the Wannier-Mott model (on r2SCAN's masses and permittivity) gives ilmenite SnZnO3 (remark: by the Wannier-Mott model) a calculated binding energy of the exciton that the optical gap counts of 0.17 eV.